Relaxed structures from a DFT study of C on N's site next to Y on Al's site in AlN (P63mc)

They can include metastable forms, forms that only their symmetry keeps from distorting, and reference structures, such as a clean host or a free molecule. Many lattices were held, and may come from another functional. Learned potentials proposed many of the starting structures, and made any amorphous part.

A supercell with the defect (79 Al, 1 C, 79 N and 1 Y atoms, net moment 1 μB), relaxed in HSE06:
160
Lattice="-12.4285 0 0 6.2142 -5.3817 9.9579 -1.5536 13.4542 0" pbc="T T T"
Al -12.435 1.779 0.004
Al -9.313 1.776 0.001
Al -6.216 1.794 0.008
Al -3.109 1.799 0.01
Al -4.661 4.484 0.003
Al -6.205 7.171 0
Al -3.117 7.172 0
Al -7.761 9.877 0.006
Al -1.56 9.877 0.005
Al -12.428 12.555 0.006
Al -9.318 12.554 0.008
N -10.874 4.216 1.826
N -9.1 7.306 1.827
N -0.22 7.307 1.826
N -10.874 -0.911 1.903
N -7.758 -0.913 1.907
N -4.651 -0.877 1.897
N -1.574 -0.897 1.895
N -9.294 1.727 1.897
N -0.025 1.728 1.9
N -6.214 1.792 1.908
N -3.109 1.802 1.908
N -7.775 4.485 1.907
N -4.662 4.481 1.907
N -1.545 4.488 1.907
N -6.168 7.182 1.893
N -3.154 7.184 1.894
N -10.874 9.855 1.904
N -7.728 9.916 1.9
N -4.663 9.878 1.894
N -1.591 9.916 1.898
Al -10.873 0.877 2.487
Al -7.749 0.87 2.499
Al -4.657 0.906 2.496
Al -1.578 0.877 2.495
Al -9.297 3.501 2.484
Al -0.023 3.503 2.484
Al -6.215 3.583 2.497
Al -3.107 3.589 2.498
Y -10.875 6.274 2.484
Al -7.695 6.296 2.485
Al -4.661 6.274 2.496
Al -1.626 6.299 2.485
Al -9.264 9.031 2.485
Al -6.203 8.974 2.482
Al -3.12 8.979 2.482
Al -0.056 9.031 2.486
Al -10.873 11.656 2.491
Al -7.744 11.684 2.496
Al -4.668 11.662 2.49
Al -1.573 11.685 2.489
N -9.32 -1.798 4.39
N -6.198 -1.778 4.398
N -3.115 -1.792 4.395
N -0.011 -1.778 4.389
N -7.753 0.882 4.4
N -4.659 0.904 4.398
N -1.572 0.888 4.397
N 1.554 0.885 4.39
N -9.305 3.543 4.385
N -0.017 3.545 4.385
N -6.215 3.583 4.398
N -3.106 3.588 4.398
N -7.729 6.283 4.387
N -4.661 6.275 4.393
N -1.592 6.285 4.386
N -9.295 9.006 4.388
N -6.209 8.97 4.387
N -3.113 8.974 4.388
N -0.027 9.007 4.388
C 1.553 6.277 4.701
Al -7.764 -0.909 4.98
Al -4.655 -0.883 4.995
Al -1.563 -0.899 4.982
Al 1.553 -0.905 4.979
Al -9.311 1.762 4.981
Al -6.21 1.791 4.992
Al -3.112 1.797 4.993
Al -0.011 1.763 4.979
Al 1.554 4.363 5.033
Al -7.774 4.485 4.975
Al -4.661 4.485 4.979
Al -1.547 4.488 4.975
Al -9.221 7.235 5.032
Al -6.194 7.179 4.986
Al -3.128 7.182 4.985
Al -0.1 7.237 5.033
Al -7.746 9.887 4.981
Al -4.663 9.869 4.978
Al -1.574 9.891 4.982
Al 1.553 9.862 4.979
N -6.208 -3.587 6.878
N -3.107 -3.593 6.876
N -0.006 -3.581 6.882
N 3.106 -3.59 6.881
N -7.77 -0.906 6.874
N -4.658 -0.889 6.904
N -1.553 -0.902 6.875
N 1.553 -0.903 6.879
N -6.209 1.79 6.901
N -3.112 1.793 6.901
N -0.001 1.784 6.876
N 3.108 1.784 6.877
N 1.554 4.445 6.923
N -7.774 4.487 6.876
N -4.661 4.49 6.874
N -1.547 4.488 6.876
N -9.292 7.194 6.922
N -6.208 7.176 6.885
N -3.112 7.176 6.883
N -0.031 7.197 6.923
Al 1.552 6.278 7.433
Al -6.219 -1.798 7.463
Al -3.099 -1.803 7.463
Al -0.002 -1.792 7.474
Al 3.105 -1.796 7.47
Al -7.773 0.885 7.461
Al -4.66 0.899 7.512
Al -1.549 0.887 7.462
Al 1.553 0.89 7.467
Al -6.215 3.599 7.458
Al -3.106 3.6 7.458
Al -0.012 3.573 7.484
Al 3.119 3.573 7.485
Al -7.755 6.276 7.486
Al -4.66 6.28 7.476
Al -1.566 6.277 7.486
Al -6.213 8.969 7.473
Al -3.106 8.968 7.472
Al -0.005 8.988 7.488
Al 3.11 8.985 7.485
N -1.534 0.884 9.349
N 4.64 0.885 9.349
N -6.218 3.614 9.347
N -3.102 3.614 9.348
N -4.661 -4.487 9.372
N -1.546 -4.492 9.369
N 1.554 -4.473 9.381
N 4.652 -4.481 9.376
N -6.234 -1.813 9.351
N -3.087 -1.815 9.351
N 0.001 -1.796 9.375
N 3.105 -1.793 9.372
N 1.553 0.891 9.361
N -0.006 3.582 9.377
N 3.112 3.584 9.378
N -7.768 6.284 9.376
N -4.659 6.282 9.375
N -1.553 6.283 9.376
N 1.55 6.278 9.35
N -4.66 0.896 9.459
Al -4.66 -0.969 9.928
Al -6.272 1.828 9.928
Al -3.049 1.829 9.928
Al 1.552 4.489 9.949
Al 3.097 7.175 9.95
Al -1.553 -0.9 9.957
Al 4.66 -0.9 9.956
Al -4.66 4.486 9.955
Al 0.005 7.181 9.951
